Simulation summary

m-HfO<sub>2</sub>(-111), initially bare, θ(HCl) = 3.1 nm⁻², reaction HCl(g) → HCl(surface, split or whole), 1.31 nm² slab cell | rev-vdW-DF2//r2SCAN+rVV10 (remark: not checked against measurements; a rebuilt layer, which a real surface needn't reach) | mean energy change of the reaction on going from zero to this coverage -1.72 eV | mean ΔE<sub>rxn</sub> from 1.5 nm⁻² up to this coverage -1.54 eV
initially bare Si0.5Ge0.5(100), with buckled dimers (p(2×2)), after adsorbing 3.3 F per nm², reaction 1/2 F2(g) → F(surface), 1.23 nm² slab cell | RPBE//r2SCAN+rVV10 (remark: r2SCAN+rVV10 missed its lab check on metals; one random arrangement of the alloy) | mean energy change of the reaction on going from zero to this coverage -4.17 eV | mean ΔE<sub>rxn</sub> from 1.6 nm⁻² up to this coverage -4.23 eV
Ru(0001) surface carrying 7.9 adsorbed fluorine atoms per nm², with no termination before adsorption, reaction F(g) → F(surface), 0.76 nm² slab cell | r2SCAN+rVV10 (remark: this method missed its lab check) | mean energy change of the reaction on going from zero to this coverage -4.13 eV
Mo(110) surface carrying 1.2 adsorbed sulfur atoms per nm², with no termination before adsorption, reaction S(g) → S(surface), 0.84 nm² slab cell | RPBE//r2SCAN+rVV10 (remark: r2SCAN+rVV10 missed its lab check) | mean energy change of the reaction on going from zero to this coverage -5.62 eV
initially bare β-Si3N4(10-10), after adsorbing 4.5 Cl per nm², reaction Cl(g) → Cl(surface), 1.32 nm² cell | RPBE//r2SCAN+rVV10 (remark: not checked against measurements; a rebuilt layer, which a real surface needn't reach) | mean energy change of the reaction on going from zero to this coverage -3.54 eV
silicon (100) surface, initially bare with p(2×2) buckled dimers, with 3.4 × 10¹⁴ Br atoms/cm² adsorbed, reaction Br(g) → Br(surface), 1.18 nm² slab cell | rev-vdW-DF2//r2SCAN+rVV10 (remark: r2SCAN+rVV10 missed its lab check on metals) | mean energy change of the reaction on going from zero to this coverage -3.50 eV
InP(110) surface carrying 10.9 adsorbed fluorine atoms per nm², with no adsorbates beforehand, reaction HF(g) → F(surface) + 1/2 H2(g), 1.47 nm² slab cell | r2SCAN+rVV10 (remark: this method missed its lab check on metals; a rebuilt layer, which a real surface needn't reach) | mean energy change of the reaction on going from zero to this coverage -0.74 eV
SiO<sub>2</sub>(0001) (α-quartz, initially bare, Si-O-Si terminated) after O → 2 Cl substitution at 0.7 sites/nm², reaction O(surface) + 2 HCl(g) → 2 Cl(surface) + H2O(g), 1.44 nm² slab cell | (RPA+rSE)@PBEsol//r2SCAN+rVV10 (remark: not checked against measurements) | mean energy change of the reaction on going from zero to this coverage 0.39 eV
HBr/anatase-TiO<sub>2</sub>(101) (coverage 7.8 nm⁻², clean starting surface), reaction HBr(g) → HBr(surface, split or whole), 1.16 nm² slab cell | RPBE//r2SCAN+rVV10 (remark: not checked against measurements; a rebuilt layer, which a real surface needn't reach) | mean energy change of the reaction on going from zero to this coverage -0.27 eV | mean ΔE<sub>rxn</sub> from 5.2 nm⁻² up to this coverage 0.19 eV
chlorine-modified α-Al<sub>2</sub>O<sub>3</sub>(0001) (7.3 O/nm² of the bare surface replaced, each by 2 Cl), reaction O(surface) + Cl2(g) → 2 Cl(surface) + 1/2 O2(g), 1.37 nm² slab cell | r2SCAN+rVV10 (remark: not checked against measurements; a rebuilt layer, which a real surface needn't reach) | mean energy change of the reaction on going from zero to this coverage 0.05 eV
TiN(100) surface carrying 5.6 adsorbed chlorine atoms per nm², with no adsorbates beforehand, reaction HCl(g) → Cl(surface) + 1/2 H2(g), 0.71 nm² slab cell | RPBE//r2SCAN+rVV10 (remark: not checked against measurements) | mean energy change of the reaction on going from zero to this coverage -1.08 eV
W(110) surface carrying 4.7 adsorbed chlorine atoms per nm², with no termination before adsorption, reaction 1/2 Cl2(g) → Cl(surface), 0.85 nm² slab cell | rev-vdW-DF2//r2SCAN+rVV10 (remark: r2SCAN+rVV10 missed its lab check) | mean energy change of the reaction on going from zero to this coverage -2.82 eV | mean ΔE<sub>rxn</sub> from 3.5 nm⁻² up to this coverage -2.78 eV